At the PET-MAD-S 1.6 (machine-learned potential) level, InNi2 in Cmcm, No. 63 (uniaxial [100] strain of +1.5%) shows a strain energy per atom of 0.703 meV per atom and a σ (uniaxial, tension positive) of 1.142 GPa.
At the PBEsol level, Pb7S6Se2Sn in P2/m, No. 10 (biaxial ε∥ = +3%, (100) plane) shows a strain energy per atom of 13.78 meV per atom and a direction-averaged in-plane stress σip (positive for tension) of 2.859 GPa.